First-principles data

* Sc2GaIn3N6 (No. 12): PBEsol0 (remark: doubtful: it includes the strain energy of another functional's geometry) energy of mixing from ScInN2 and GaInN2 in the R-3m structure 12.26 meV/atom